First-principles data

Compound & Case & Theory & Remark & Result \\
\hline
zincblende GaP & P vacancy (V_P), spin-polarized, total moment 0 μB at charge state -1 and 1 μB at charge state -2 & DD-r2SCAN & one charge is never the lowest (negative U); such values missed their lab check & full width at half maximum of the emission band at 0 K for hole capture at charge -2 0.18 eV \\
cubic Y2O3 & substitutional vanadium impurity at the Y site, minimum-energy configuration at every charge state & HSE06 & not checked against measurements & transition level ε(0/-1) measured from the VBM 4.12 eV; pressure coefficient of ε(0/-1) − EV 46 meV/GPa; d[EC − ε(0/-1)]/dP -17 meV/GPa \\